Calculations on Mg2Sc2CoPd7Ga4 (C2) (middle impurity pair) with r²SCAN yield a shortest Co–Co distance of 4.376 Å.
Calculations on CoSi31 (P1) (middle pair) with r²SCAN (remark: doubtful: a label or description may not fit the structure that was computed) yield a shortest Co–Co distance of 3.822 Å.
With r²SCAN, we obtain for CoRh7Al8 (Cmmm) (middle pair) a shortest Co–Co distance of 4.187 Å.
With r²SCAN, we obtain for Nb12Al13Co (P2/m) (dopants far apart) a shortest Co–Co distance of 5.162 Å.